r2SCAN run on ScRh2PtB (space group P4/mmm, tetragonal), lattice parameters set to ScRh2NiB values finished: density of states N(E) averaged over approximately EF ± 0.2 eV = 0.071 states/eV per atom
r2SCAN run on Al2SbBi (space group I-42d) finished: cell volume per atom = 30.8 Å³/atom
r2SCAN+rVV10 run on CaTlSeBr (space group R3m, rhombohedral) (remark: without LO-TO splitting) finished: highest Γ-point phonon frequency = 220 cm^-1
PBEsol+DMFT run on TaW2Mo2 (space group I4/mmm) finished: maximum long-time d-shell magnetic moment in the paramagnetic phase = 0.027 Bohr magnetons, largest instantaneous d-electron local moment = 1.734 Bohr magnetons, quasiparticle mass renormalisation = 1.034